Computed values

TASK on r2SCAN geometries predicts that Zn2SnO4 (P4122) with 6.25% Ce substitution for Zn (1.5×10²¹ cm⁻³) (r2SCAN cell dimensions of the dopant-free crystal, periodic neutral dopants on 4-coordinate sites with O ligands, local point group 2, spin-orbit effects excluded) (remark: not checked against measurements) has a Ce share of the CB edge of 1.0 % and a CBM spin splitting (minority − majority) of 0.016 eV.